formula & symmetry & system & method & EA [eV] \\
\hline
MgHgTe2 & Pmn21 & (100) surface, 6.9 Å film & WC & 3.5 \\
BaPbF6 & R-3 & (11-20) surface, 7.4 Å film & sX-LDA & 5.9 \\